DFT results

| crystal | system | functional | remark | log10 of the equilibrium fractional coverage by the intact molecule at 250 °C, ignoring reactions |
|---|---|---|---|---|
| a-SiO2 with a surface OH coverage of 4.1 per nm² | tetrakis(ethylmethylamido)hafnium adsorbed, 1.45 nm² surface unit cell, gas-phase pressure of 10 Pa | transition-state theory on optB88-vdW//r2SCAN+rVV10 | not checked against measurements; one patch of a glass that a learned potential made; the slab has a lower form | -2.5 |